First-principles data

Within LAK, Sm4GaSbS9 in Aea2 is found to have a formation energy of -1.8 eV/atom.

columbite manganese niobate was studied in RPBE, where its electronic permittivity equals 6.21.